rutile TiO2 (+1.5% (110) biaxial strain) was studied in vdW-DF2, where its strain energy equals 7.954 meV per atom and its average in-plane stress (tensile positive) equals 7.332 GPa. lanthanum manganese oxide (La2Mn2O7) (space group Fd-3m, #227) was studied in PBEsol, where its crystal density equals 6.267 g/cc, its mean NN distance equals 2.014 Å, its lattice constant a equals 10.19 Å and its average distance from the La site to its 2 nearest neighbors equals 2.207 Å. Ba2SrTi3O9 (space group Cmmm) (-1.5% biaxial strain in the (001) plane) was studied in PBEsol, where its atomic volume equals 12 A^3/atom. calcite-type AlBO3 (space group R-3c) was studied in BLYP, where its computed min. direct gap equals 6.139 eV. niobium titanium oxide (NbTi3O8) (space group P2/m, #10) (-1% (010) biaxial strain) was studied in MACE-MPA-0 (machine-learned potential), where its strain energy equals 2.016 meV per atom and its average in-plane stress (tensile positive) equals -2.932 GPa. tantalum vanadium oxide (TaVO5) (space group P21/m, #11) (+2% (100) biaxial strain) was studied in PBE, where its lattice constant a equals 3.916 Å, its unit-cell parameter b equals 3.821 Å, its cell parameter along the c axis equals 12.74 Å, its crystal density equals 5.432 g/cc, its mean NN distance equals 1.831 Å and its minimum distance from V to its nearest neighbors equals 1.608 Å. Within PBE, Ni5Au3 intermetallic (space group I4/mmm, #139) (-1% (110) biaxial strain) is found to have an out-of-plane strain normal to (110) of 1.262 %. sodium lithium niobium oxide (NaLiNb2O6) (space group R3, #146) was studied in PBE, where its wavenumber of the lowest-lying optical phonon at the Brillouin zone centre (negative if imaginary) equals 123.8 cm⁻¹, its mean clamped-ion dielectric constant equals 5.113, its long-wavelength index of refraction (isotropic average) equals 2.261 and its birefringence (n_e − n_o) equals -0.088. Li2PbAl (space group P4/mmm) was studied in SCAN (remark: doubtful: the k-mesh, or the interpolation on it, may be too coarse), where its near-Fermi-level density of states (DOS, window half-width ≈ 0.2 eV) equals 0.258 states/eV per atom and its average v_F equals 9.543 10⁵ m/s. Within PBE+SOC, a 2D form of molybdenum selenide (MoSe2) is found to have an E_vac − E_VBM of 5.2 eV. Zr2CTe (space group P63/mmc) was studied in SevenNet-0 (machine-learned potential) (remark: without LO-TO splitting), where its maximum zone-center phonon frequency (no LO-TO splitting) equals 371 cm⁻¹. A 2D form of BiSb3Se6 was studied in PBEsol, where its CBM depth below vacuum equals 5.0 eV.